Relaxed structures from a DFT study of Ru on Si's site at the 90° Shockley partial in Si (Fd-3m)

They can include metastable forms and reference structures, such as a clean host or a free molecule. Learned potentials proposed many of the starting structures, and made any amorphous part.

The defect in the dipole's cell (RuSi575, charge -2), relaxed in r2SCAN:
576
Lattice="18.8602 -18.9094 0.0129 21.0645 18.9094 -0.0214 0 0 15.3992" pbc="T T T"
Si 19.641 -16.149 0.018
Si 21.83 -15.347 0.019
Si 15.065 -13 0.015
Si 21.737 -12.989 0.014
Si 17.286 -12.205 0.017
Si 23.923 -12.158 0.012
Si 10.547 -9.868 0.017
Si 17.254 -9.841 0.013
Si 23.893 -9.816 0.009
Si 19.478 -9.053 0.012
Si 19.506 -6.694 0.012
Si 26.117 -6.692 0.002
Si 8.266 -5.881 0.01
Si 15.062 -5.901 0.006
Si 21.73 -5.9 0.01
Si 28.332 -5.928 0.026
Si 28.37 -3.584 0.037
Si 15.167 -3.537 0.007
Si 21.836 -3.542 0.009
Si 3.682 -2.755 0.019
Si 17.433 -2.758 0.007
Si 24.07 -2.748 0.003
Si 17.749 -0.413 0.013
Si 1.082 0.397 0.029
Si 19.979 0.402 -0.005
Si 20.279 2.747 0.007
Si 34.008 2.703 0.015
Si 7.348 2.794 0.001
Si 13.761 2.888 0.016
Si 29.324 3.431 0.046
Si 36.218 3.546 0.005
Si 15.973 3.597 0.007
Si 22.522 3.55 0.006
Si 29.361 5.828 0.022
Si 16.029 5.933 0.009
Si 22.633 5.906 0.004
Si 31.604 6.642 0
Si 18.24 6.706 0.003
Si 24.872 6.685 0.007
Si 18.256 9.053 0.005
Si 24.903 9.05 0.003
Si 13.852 9.822 0.025
Si 20.464 9.849 -0.001
Si 27.136 9.833 0.014
Si 20.425 12.204 -0.004
Si 27.111 12.208 0.001
Si 16.02 12.938 -0.011
Si 22.634 12.997 -0.005
Si 22.537 15.355 -0.008
Si 18.1 16.133 -0.012
Si 3.35 -0.396 0.08
Si 7.638 0.431 0.071
Si 13.826 12.155 0.058
Si 30.584 -2.852 0.161
Si 13.363 0.605 0.262
Si 31.124 -0.609 0.663
Si 11.149 0.615 1.255
Si 33.33 -0.607 1.662
Si 11.726 -3.43 1.806
Si 10.591 2.867 1.758
Si 16.32 -16.148 1.942
Si 18.522 -15.346 1.944
Si 18.419 -12.99 1.939
Si 25.026 -12.957 1.923
Si 13.89 -12.257 1.938
Si 20.626 -12.197 1.937
Si 13.888 -9.865 1.93
Si 20.59 -9.841 1.934
Si 27.184 -9.817 1.907
Si 16.124 -9.065 1.94
Si 29.404 -9.095 1.926
Si 9.431 -9.041 1.943
Si 22.798 -9.039 1.935
Si 29.393 -6.775 1.934
Si 16.159 -6.691 1.942
Si 22.82 -6.688 1.933
Si 9.439 -6.639 1.931
Si 18.401 -5.908 1.938
Si 25.036 -5.905 1.927
Si 11.685 -5.827 1.87
Si 25.122 -3.552 1.931
Si 4.839 -3.532 1.949
Si 18.51 -3.547 1.941
Si 33.74 -2.898 1.928
Si 14.057 -2.705 1.91
Si 20.755 -2.748 1.932
Si 21.046 -0.4 1.913
Si 27.595 -0.423 1.882
Si 23.308 0.397 1.863
Si 37.705 0.401 1.914
Si 16.989 2.749 1.937
Si 23.629 2.742 1.92
Si 4.08 2.762 1.934
Si 32.724 3.385 1.931
Si 19.212 3.545 1.934
Si 25.915 3.497 1.916
Si 6.232 3.61 1.905
Si 12.727 3.727 1.92
Si 32.716 5.799 1.921
Si 19.314 5.899 1.929
Si 25.995 5.872 1.922
Si 12.744 6.037 1.928
Si 14.962 6.733 1.934
Si 21.535 6.7 1.928
Si 8.346 6.769 1.862
Si 28.271 9.029 1.938
Si 14.959 9.062 1.945
Si 21.566 9.059 1.927
Si 17.159 9.845 1.929
Si 23.789 9.85 1.926
Si 17.118 12.188 1.927
Si 23.762 12.214 1.923
Si 19.311 12.988 1.922
Si 25.985 13.012 1.926
Si 19.209 15.338 1.914
Si 21.396 16.143 1.915
Si 21.079 18.502 1.925
Si 31.588 -6.013 2.019
Si 27.338 -2.78 1.965
Si 7.064 -2.704 1.957
Si 14.546 -0.38 2.008
Si 4.483 0.415 2
Si 16.76 0.397 1.962
Si 30.376 2.647 2.032
Si 28.251 6.632 1.961
Si 31.565 -3.688 2.091
Si 6.798 -0.337 2.107
Si 29.793 0.342 2.321
Si 11.25 -0.345 3.463
Si 34.245 0.334 3.678
Si 9.479 3.684 3.694
Si 26.085 -9.066 3.84
Si 12.772 -9.033 3.847
Si 12.791 -6.636 3.825
Si 10.666 -2.65 3.753
Si 24.283 -0.4 3.824
Si 36.56 -0.418 3.784
Si 1.103 0.404 3.846
Si 26.497 0.377 3.776
Si 33.979 2.701 3.828
Si 13.704 2.78 3.827
Si 22.533 3.544 3.846
Si 36.204 3.529 3.836
Si 22.642 5.905 3.848
Si 9.456 6.009 3.764
Si 24.883 6.689 3.844
Si 18.246 9.036 3.85
Si 24.919 9.063 3.845
Si 20.418 12.194 3.847
Si 27.153 12.253 3.847
Si 22.625 12.987 3.846
Si 22.521 15.343 3.84
Si 18.103 16.144 3.837
Si 19.647 -16.146 3.869
Si 21.834 -15.341 3.87
Si 15.058 -13.014 3.858
Si 21.733 -12.991 3.862
Si 17.282 -12.216 3.861
Si 23.926 -12.191 3.858
Si 10.548 -9.872 3.863
Si 17.254 -9.852 3.86
Si 23.885 -9.848 3.856
Si 19.478 -9.061 3.859
Si 19.508 -6.702 3.858
Si 26.082 -6.737 3.851
Si 28.299 -6.037 3.855
Si 15.047 -5.874 3.864
Si 21.73 -5.902 3.857
Si 8.326 -5.803 3.864
Si 28.319 -3.73 3.868
Si 34.811 -3.614 3.878
Si 15.128 -3.501 3.871
Si 21.833 -3.548 3.854
Si 8.318 -3.388 3.854
Si 3.658 -2.764 3.864
Si 24.057 -2.752 3.853
Si 17.416 -2.746 3.868
Si 3.337 -0.404 3.87
Si 17.734 -0.401 3.923
Si 13.447 0.422 3.899
Si 19.996 0.397 3.873
Si 20.29 2.745 3.855
Si 26.986 2.702 3.876
Si 7.304 2.895 3.857
Si 15.923 3.547 3.857
Si 29.358 5.824 3.916
Si 16.008 5.899 3.858
Si 31.605 6.635 3.855
Si 18.223 6.685 3.852
Si 11.65 6.77 3.851
Si 11.64 9.091 3.859
Si 13.859 9.813 3.877
Si 20.454 9.839 3.851
Si 27.155 9.862 3.855
Si 13.838 12.137 3.909
Si 16.017 12.953 3.861
Si 30.454 -2.87 4.025
Si 29.317 3.426 3.979
Si 7.713 0.604 4.124
Si 29.895 -0.618 4.528
Si 9.919 0.606 5.123
Si 27.682 -0.609 5.521
Si 10.458 2.851 5.626
Si 11.717 -3.438 5.738
Si 33.405 -0.434 5.713
Si 37.692 0.393 5.705
Si 8.36 6.75 5.714
Si 21.1 18.51 5.742
Si 16.296 -16.157 5.786
Si 18.505 -15.358 5.792
Si 18.409 -12.999 5.79
Si 25.025 -12.942 5.796
Si 13.932 -12.212 5.784
Si 20.618 -12.207 5.789
Si 20.58 -9.851 5.787
Si 13.907 -9.837 5.771
Si 27.192 -9.825 5.76
Si 16.14 -9.053 5.782
Si 22.788 -9.056 5.78
Si 29.399 -9.064 5.794
Si 9.431 -9.047 5.79
Si 16.171 -6.687 5.779
Si 22.804 -6.709 5.783
Si 29.389 -6.741 5.803
Si 9.438 -6.647 5.786
Si 31.596 -6.003 5.843
Si 18.411 -5.909 5.782
Si 25.016 -5.937 5.777
Si 11.681 -5.834 5.763
Si 18.524 -3.553 5.782
Si 25.074 -3.601 5.784
Si 4.824 -3.549 5.78
Si 27.285 -2.891 5.773
Si 33.697 -2.797 5.782
Si 7.034 -2.707 5.771
Si 14.02 -2.699 5.819
Si 20.769 -2.749 5.783
Si 21.064 -0.403 5.792
Si 4.324 0.409 5.821
Si 16.601 0.404 5.845
Si 23.294 0.409 5.772
Si 16.977 2.743 5.785
Si 4.083 2.774 5.783
Si 23.609 2.755 5.781
Si 19.209 3.539 5.777
Si 25.874 3.536 5.778
Si 32.849 3.503 5.787
Si 6.241 3.632 5.8
Si 12.674 3.579 5.755
Si 12.713 5.926 5.763
Si 19.312 5.897 5.776
Si 25.98 5.899 5.779
Si 32.777 5.877 5.775
Si 14.928 6.688 5.783
Si 21.537 6.691 5.774
Si 28.231 6.668 5.81
Si 14.943 9.028 5.797
Si 21.566 9.05 5.773
Si 28.264 9.051 5.787
Si 17.151 9.813 5.776
Si 23.79 9.838 5.772
Si 17.122 12.155 5.771
Si 23.757 12.202 5.768
Si 19.307 12.986 5.77
Si 25.978 12.996 5.77
Si 19.213 15.343 5.765
Si 21.402 16.147 5.766
Si 31.569 -3.68 5.897
Si 6.534 -0.372 5.883
Si 14.282 -0.34 5.945
Si 30.625 2.676 5.889
Si 31.219 0.366 6.174
Si 9.824 -0.371 7.311
Si 26.759 0.344 7.529
Si 10.418 -2.68 7.596
Si 24.443 -0.406 7.64
Si 34.508 0.367 7.602
Si 9.475 3.676 7.586
Si 9.447 5.999 7.641
Si 19.641 -16.149 7.718
Si 21.83 -15.346 7.719
Si 15.065 -12.999 7.715
Si 21.737 -12.989 7.714
Si 17.287 -12.205 7.717
Si 23.923 -12.158 7.712
Si 10.548 -9.867 7.717
Si 17.254 -9.84 7.713
Si 23.894 -9.815 7.709
Si 12.779 -9.055 7.698
Si 19.479 -9.053 7.712
Si 26.102 -9.032 7.685
Si 12.811 -6.672 7.676
Si 19.507 -6.693 7.712
Si 26.118 -6.692 7.702
Si 8.266 -5.881 7.71
Si 15.062 -5.9 7.706
Si 21.732 -5.898 7.71
Si 28.332 -5.925 7.722
Si 28.374 -3.581 7.741
Si 34.802 -3.637 7.683
Si 8.194 -3.507 7.698
Si 15.167 -3.537 7.705
Si 21.842 -3.541 7.714
Si 3.683 -2.756 7.719
Si 17.433 -2.758 7.705
Si 24.079 -2.746 7.71
Si 17.749 -0.413 7.713
Si 36.719 -0.413 7.663
Si 1.082 0.397 7.729
Si 19.979 0.402 7.694
Si 20.279 2.747 7.706
Si 27.022 2.701 7.665
Si 34.009 2.703 7.714
Si 7.348 2.793 7.701
Si 13.761 2.888 7.717
Si 29.327 3.434 7.746
Si 22.522 3.55 7.706
Si 36.219 3.545 7.705
Si 15.973 3.596 7.707
Si 29.362 5.83 7.722
Si 16.029 5.933 7.709
Si 22.632 5.906 7.704
Si 31.605 6.643 7.699
Si 11.653 6.741 7.683
Si 18.24 6.706 7.703
Si 24.872 6.685 7.706
Si 11.643 9.066 7.692
Si 18.256 9.053 7.704
Si 24.903 9.05 7.703
Si 13.853 9.818 7.722
Si 20.464 9.848 7.698
Si 27.136 9.833 7.714
Si 20.425 12.204 7.695
Si 27.111 12.208 7.701
Si 16.02 12.938 7.687
Si 22.634 12.996 7.694
Si 22.538 15.355 7.692
Si 18.099 16.132 7.688
Si 3.35 -0.396 7.78
Si 7.638 0.43 7.771
Si 13.827 12.15 7.752
Si 30.59 -2.858 7.857
Si 13.363 0.605 7.962
Si 31.123 -0.613 8.362
Si 11.149 0.614 8.955
Si 33.328 -0.611 9.361
Si 11.726 -3.43 9.506
Si 10.591 2.866 9.459
Si 16.32 -16.148 9.642
Si 18.522 -15.346 9.644
Si 18.419 -12.99 9.639
Si 25.027 -12.956 9.623
Si 13.89 -12.257 9.638
Si 20.627 -12.197 9.637
Si 13.887 -9.866 9.63
Si 20.59 -9.841 9.634
Si 27.185 -9.814 9.607
Si 16.124 -9.065 9.639
Si 29.401 -9.086 9.629
Si 9.431 -9.042 9.643
Si 22.798 -9.038 9.635
Si 29.391 -6.759 9.636
Si 16.159 -6.691 9.641
Si 22.821 -6.688 9.633
Si 9.438 -6.639 9.63
Si 18.401 -5.908 9.638
Si 25.036 -5.904 9.626
Si 11.685 -5.828 9.57
Si 25.135 -3.557 9.647
Si 4.839 -3.532 9.649
Si 18.509 -3.547 9.64
Si 33.736 -2.901 9.625
Si 14.057 -2.706 9.609
Si 20.753 -2.748 9.631
Si 21.046 -0.4 9.612
Si 27.594 -0.408 9.578
Si 23.309 0.397 9.563
Si 37.705 0.4 9.614
Si 16.989 2.75 9.637
Si 23.63 2.743 9.62
Si 4.08 2.763 9.633
Si 32.724 3.384 9.63
Si 19.212 3.545 9.634
Si 25.916 3.497 9.616
Si 6.233 3.611 9.605
Si 12.727 3.726 9.621
Si 32.716 5.799 9.621
Si 19.314 5.899 9.629
Si 25.995 5.871 9.621
Si 12.744 6.035 9.63
Si 14.962 6.733 9.634
Si 21.535 6.7 9.628
Si 8.346 6.771 9.562
Si 28.271 9.029 9.638
Si 14.959 9.062 9.645
Si 21.566 9.058 9.626
Si 17.159 9.844 9.628
Si 23.789 9.849 9.625
Si 17.118 12.188 9.626
Si 23.761 12.214 9.623
Si 19.31 12.987 9.621
Si 25.985 13.011 9.626
Si 19.209 15.338 9.613
Si 21.395 16.143 9.615
Si 21.079 18.502 9.625
Si 31.593 -6.028 9.714
Si 27.358 -2.769 9.682
Si 7.064 -2.704 9.656
Si 14.546 -0.381 9.707
Si 4.483 0.416 9.7
Si 16.76 0.398 9.662
Si 30.377 2.645 9.733
Si 28.251 6.633 9.66
Si 31.56 -3.71 9.781
Si 6.798 -0.337 9.807
Si 29.791 0.342 10.018
Si 11.25 -0.345 11.163
Si 34.244 0.331 11.376
Si 9.479 3.685 11.393
Si 26.092 -9.056 11.538
Si 12.772 -9.034 11.547
Si 26.089 -6.72 11.55
Si 12.791 -6.637 11.524
Si 28.299 -5.966 11.548
Si 10.666 -2.65 11.453
Si 24.281 -0.403 11.524
Si 36.559 -0.419 11.483
Si 1.103 0.405 11.546
Si 26.494 0.377 11.473
Si 33.978 2.699 11.528
Si 13.705 2.779 11.527
Si 22.534 3.544 11.546
Si 36.203 3.528 11.536
Si 22.642 5.905 11.548
Si 9.456 6.01 11.464
Si 24.884 6.688 11.544
Si 18.246 9.036 11.55
Si 24.919 9.062 11.545
Si 20.417 12.195 11.547
Si 27.153 12.253 11.546
Si 22.624 12.987 11.545
Si 22.52 15.343 11.54
Si 18.1 16.144 11.536
Si 19.648 -16.145 11.569
Si 21.835 -15.339 11.57
Si 15.057 -13.015 11.558
Si 21.735 -12.988 11.562
Si 17.281 -12.217 11.561
Si 23.928 -12.187 11.557
Si 10.547 -9.873 11.563
Si 17.253 -9.852 11.559
Si 23.889 -9.841 11.555
Si 19.478 -9.061 11.558
Si 19.508 -6.702 11.557
Si 15.047 -5.875 11.564
Si 21.731 -5.902 11.556
Si 8.326 -5.803 11.564
Ru 28.33 -3.681 11.567
Si 34.808 -3.615 11.576
Si 15.127 -3.501 11.57
Si 21.83 -3.547 11.553
Si 8.319 -3.388 11.554
Si 3.658 -2.764 11.564
Si 24.052 -2.755 11.553
Si 17.413 -2.746 11.566
Si 3.337 -0.403 11.57
Si 17.734 -0.401 11.622
Si 13.447 0.421 11.599
Si 19.996 0.396 11.572
Si 20.29 2.745 11.555
Si 26.985 2.701 11.577
Si 7.304 2.895 11.556
Si 15.923 3.548 11.557
Si 29.357 5.824 11.615
Si 16.008 5.901 11.558
Si 31.604 6.634 11.554
Si 18.223 6.685 11.552
Si 11.649 6.775 11.551
Si 11.638 9.097 11.558
Si 13.86 9.813 11.578
Si 20.454 9.839 11.551
Si 27.155 9.862 11.555
Si 13.839 12.135 11.609
Si 16.018 12.952 11.561
Si 30.452 -2.901 11.725
Si 29.315 3.425 11.678
Si 7.713 0.605 11.823
Si 29.884 -0.642 12.214
Si 9.92 0.607 12.822
Si 27.667 -0.628 13.209
Si 10.458 2.852 13.326
Si 11.717 -3.438 13.438
Si 33.403 -0.434 13.412
Si 37.692 0.393 13.404
Si 8.361 6.755 13.413
Si 21.1 18.51 13.442
Si 16.295 -16.157 13.486
Si 18.505 -15.358 13.492
Si 18.408 -13 13.489
Si 25.026 -12.939 13.495
Si 13.93 -12.214 13.483
Si 20.618 -12.208 13.488
Si 20.579 -9.853 13.486
Si 13.906 -9.839 13.471
Si 27.193 -9.82 13.459
Si 16.139 -9.054 13.482
Si 22.787 -9.058 13.48
Si 9.43 -9.047 13.489
Si 29.395 -9.048 13.487
Si 16.17 -6.688 13.479
Si 22.801 -6.713 13.484
Si 29.386 -6.714 13.497
Si 9.438 -6.647 13.485
Si 31.599 -6.006 13.543
Si 18.41 -5.909 13.481
Si 25.011 -5.945 13.476
Si 11.681 -5.834 13.463
Si 18.52 -3.553 13.481
Si 25.067 -3.614 13.475
Si 4.824 -3.548 13.479
Si 27.285 -2.915 13.46
Si 33.7 -2.794 13.481
Si 7.034 -2.707 13.47
Si 14.02 -2.7 13.519
Si 20.763 -2.75 13.481
Si 21.063 -0.404 13.491
Si 4.324 0.41 13.521
Si 16.601 0.404 13.545
Si 23.293 0.409 13.471
Si 16.977 2.744 13.484
Si 4.084 2.775 13.482
Si 23.609 2.755 13.481
Si 19.209 3.539 13.476
Si 25.875 3.534 13.48
Si 32.845 3.496 13.486
Si 6.242 3.634 13.499
Si 12.674 3.58 13.454
Si 12.713 5.928 13.461
Si 19.312 5.897 13.476
Si 25.98 5.897 13.479
Si 32.774 5.872 13.475
Si 14.928 6.69 13.484
Si 21.537 6.691 13.473
Si 28.231 6.668 13.509
Si 14.942 9.03 13.499
Si 21.566 9.051 13.473
Si 28.263 9.051 13.487
Si 17.151 9.813 13.476
Si 23.79 9.838 13.472
Si 17.122 12.155 13.472
Si 23.757 12.202 13.467
Si 19.307 12.986 13.47
Si 25.978 12.996 13.47
Si 19.211 15.344 13.464
Si 21.401 16.147 13.465
Si 31.572 -3.685 13.61
Si 6.534 -0.371 13.583
Si 14.282 -0.34 13.645
Si 30.618 2.667 13.586
Si 31.211 0.352 13.866
Si 9.824 -0.37 15.01
Si 26.758 0.334 15.234
Si 10.418 -2.68 15.296
Si 24.44 -0.408 15.339
Si 34.507 0.369 15.3
Si 9.475 3.677 15.286
Si 9.447 6.001 15.339
Si 12.779 -9.055 15.398
Si 26.102 -9.033 15.386
Si 12.811 -6.672 15.375
Si 34.802 -3.636 15.384
Si 8.194 -3.507 15.398
Si 36.718 -0.412 15.362
Si 27.021 2.696 15.365
Si 11.652 6.745 15.378
Si 11.642 9.071 15.385
